Calculated properties

## stannite Cu2ZnSnSe4
r2SCAN results
remark: doubtful
mean κ_lat (T = 300 K): 6.907 W/m·K
in-plane (⊥ c) lattice thermal conductivity at room temperature: 7.092 W/m·K
κL,c(300 K): 6.536 W/m·K
directionally averaged lattice thermal conductivity at room temperature without isotope scattering: 6.984 W/m·K
lab value: thermal conductivity 3.2 W/(m K) (stannite, 298 K)

## trigonal Nb2W (space group P-3m1)
r2SCAN results
average volume per atom: 17.1 A^3/atom

## Ag2InGa (space group P4/mmm)
SG4 results
density of states within about 0.2 eV of the Fermi energy: 0.334 states/eV per atom
single-crystal elastic constant C11: 107.5 GPa
single-crystal elastic constant C12: 72.04 GPa
single-crystal elastic constant C13: 72.67 GPa
single-crystal elastic constant C33: 105.9 GPa
single-crystal elastic constant C44: -2.20 GPa

## monoclinic BaInGe (space group C2/m)
HSE03 results
computed VBM–CBM gap: 0.00 eV

## tetragonal TaAuAl (space group P4/nmm)
r2SCAN results
average volume per atom: 17.1 A^3/atom

## rhombohedral ordered Ti0.5Hf0.5N (space group R-3m)
r2SCAN results
e-ph resistivity at room temperature (I ∥ ab): 20.97 micro-ohm cm
phonon-induced electrical resistivity in the c direction at room temperature: 25.08 micro-ohm cm
electron-phonon mass enhancement parameter λ: 0.819
electron MFP at room temperature: 3.389 nm

## tetragonal CsCa4P2As (space group P4/mmm)
MACE-MPA-0 (machine-learned potential) results
formation energy: -0.91 eV atom⁻¹

## tetragonal Zn2LaSi2 (space group P4/mmm)
HSE06 results
lowest Γ-point phonon frequency excluding acoustic modes (imaginary reported as negative): 67.08 cm-1

## high-pressure clinoenstatite (MgSiO3) (space group C2/c), at 4 GPa
DD-PBE0 results
computed VBM–CBM gap: 8.68 eV
lab value: MgSiO3 (enstatite, Pbca) at ambient pressure: band gap 8.8 eV (300 K, normal-incidence specular reflectance)

## tetragonal GaAl2BN4 (space group I-4), at 3 gigapascals
HSE06 results
computed VBM–CBM gap: 4.37 eV

## L12 Ni3Co, biaxially strained by +2.4% in the (001) plane
PET-OMat-S (machine-learned potential) results
average volume per atom: 11.0 A^3/atom

## orthorhombic BaMgSeS (space group Pmm2)
PET-MAD-S 1.6 (machine-learned potential) results
formation energy: -1.99 eV atom⁻¹

## LaRh2Si2N (space group I4/mmm), +4.5% biaxial strain in the (100) plane
rev-vdW-DF2 results
density of states within about 0.2 eV of the Fermi energy: 0.455 states/eV per atom

## triclinic AgZn3InSe5 (space group P1), keeping the AgZn3InS5 lattice
r2SCAN0 results
remark: doubtful: a control may not isolate what it is meant to, or may not be quite as described
computed VBM–CBM gap: 3.20 eV

## zinc blende BeO, biaxially strained by -1.5% in the (001) plane
PBEsol results
lowest Γ-point phonon frequency excluding acoustic modes (imaginary reported as negative): 735.7 cm-1
⟨ε∞⟩: 3.131
mean κ_lat (T = 300 K): 459.8 W/m·K
in-plane (⊥ c) lattice thermal conductivity at room temperature: 463.0 W/m·K
κL,c(300 K): 453.4 W/m·K
directionally averaged lattice thermal conductivity at room temperature without isotope scattering: 471.5 W/m·K
lab value: unstrained BeO (P63mc): thermal conductivity 260 W/(m K) (ceramic, 293 K), thermal conductivity 220 W/(m K) (ceramic, 99.5% BeO); unstrained BeO (bromellite, P63mc): thermal conductivity 370 W/(m K) (in the basal plane); unstrained BeO (wurtzite, P63mc): electronic permittivity 3

## hexagonal Ti6AgSn2 (space group P-62m)
MACE-MPA-0 (machine-learned potential) results
average volume per atom: 18.3 A^3/atom

## monoclinic C3IN (space group P2_1/m)
rVV10 results
lowest Γ-point phonon frequency excluding acoustic modes (imaginary reported as negative): 34.30 cm-1

## hexagonal PdIn (space group P6_3/mmc)
PET-OMAD-S (machine-learned potential) results
average volume per atom: 19.9 A^3/atom

## monoclinic TiAg2Al3 (space group Pm), keeping the TiCu2Al3 lattice
r2SCAN results
mean nearest-neighbor separation: 2.577 Å
Ag-site bond distance averaged over the first neighbor shell: 2.688 Å

## NbNiGe (space group I4/mmm)
PBEsol results
remark: without LO-TO splitting
highest Γ-point phonon frequency: 304 cm-1

## CaSnSe2 (space group R-3m)
PBEsol results
hole effective mass (harmonic mean over directions): 0.246 m_0

## Li4NiZn3 (space group P4/mmm)
PBEsol results
density of states within about 0.2 eV of the Fermi energy: 0.393 states/eV per atom

## MgHg3S4 (space group P3m1), +4.5% shear strain between [1-100] and [0001]
HSE06 results
remark: without LO-TO splitting
highest Γ-point phonon frequency: 349 cm-1

## tetragonal ordered CaSe0.8Te0.2 (space group I4/m)
WC results
formation energy: -1.96 eV atom⁻¹